Simulation summary

MgTi2CoIr2Ga2 in P-4m2, No. 115 was studied in r2SCAN, where its C11 equals 310 GPa, its C12 equals 81.8 GPa, its C13 equals 152 GPa, its C33 equals 212 GPa, its C44 equals 122 GPa and its C66 equals 36.3 GPa. YRhZn11 in C2/m was studied in r2SCAN, where its color coordinate L* equals 81, its redness (a*) equals 3, its yellowness (b*) equals 3 and its chroma (C*ab) equals 5. Within r2SCAN, Ag12AlSn3 in P4/mmm, No. 123 is found to have a mean atoms-in-molecules (AIM) basin volume for Ag of 18.2 Å3, a mean atoms-in-molecules (AIM) basin volume for Al of 12.3 Å3 and a mean atoms-in-molecules (AIM) basin volume for Sn of 20.6 Å3. Within r2SCAN, DyPt2In in P63/mmc, No. 194 is found to have a hyperbolic bandwidth of 0.00 eV and an average interband ε₂ between 800 and 2500 nm of 38. CsGaThS4 in P21/m, No. 11 was studied in r2SCAN+rVV10 shifted to the HSE06 gap, where its long-wavelength refractive index equals 2.27, its electronic contribution to the dielectric constant equals 5.16, its n(589 nm) equals 2.38, its optical anisotropy Δn in the long-wavelength limit equals 0.099, its birefringence (λ = 589 nm) equals 0.127 and its Abbe value equals 16. Within r2SCAN, CsTlHfF6 in P312, No. 149 is found to have a hafnium electric field gradient (Vzz) of 6.66 ×10²¹ V/m², a hafnium electric field gradient (EFG) asymmetry parameter of 0.00, a modulus of the hafnium nuclear quadrupole coupling e²Qq/h of 543 MHz, a highest NQR transition frequency for Hf of 116 MHz, a fluorine electric field gradient (Vzz) of 2.60 ×10²¹ V/m² and a fluorine electric field gradient (EFG) asymmetry parameter of 0.49. K4NaCuO2S in P4/mmm was studied in r2SCAN+rVV10 shifted to the HSE06 gap, where its long-wavelength refractive index equals 1.73, its electronic contribution to the dielectric constant equals 2.98, its n(589 nm) equals 1.79, its optical anisotropy Δn in the long-wavelength limit equals 0.018, its birefringence (λ = 589 nm) equals 0.025 and its lowest photon energy with direct absorption coefficient α_dir ≥ 1 μm⁻¹ equals 3.23 eV. Within r2SCAN, Zr3IrGa5 in P-62m, No. 189 is found to have an interband imaginary permittivity ε″ at 0.5 eV of 23, an interband imaginary permittivity ε″ at 0.75 eV of 22, an interband imaginary permittivity ε″ at 1 eV of 20, an interband imaginary permittivity ε″ at 1.25 eV of 18, an interband imaginary permittivity ε″ at 1.5 eV of 21 and an interband imaginary permittivity ε″ at 2 eV of 24.